{"compound": "cubic BAs", "space_group": "F-43m", "system": "Cl on As's site, charge +2", "method": "r²SCAN", "remark": "rough, as an atom is too loosely held to be harmonic", "stretching force constant between Cl and B (the 2 nearest B) [eV/Å²]": -2.1, "stretching force constant between Cl and B (the 3rd to 4th nearest B) [eV/Å²]": -2.1}